Calculated properties

We ran r2SCAN meta-GGA on In4Ga3P5As2 (R3m) and found that its ρ is 5.875 g/cm3, its mean nearest-neighbour (NN) spacing is 2.649 Å, its lattice constant a is 3.797 Å, its lattice parameter c is 66.08 Å and its average nearest-neighbor distance at the 6-coordinate As site is 2.796 Å. We ran HSE06 hybrid DFT on cubic Li$_3$BiO$_4$ (I$\bar{4}$3m) and found that its ρ is 5.994 g/cm3, its mean nearest-neighbour (NN) spacing is 2.003 Å, its lattice constant a is 8.668 Å and its average nearest-neighbor distance at the 3-coordinate Bi site is 2.005 Å.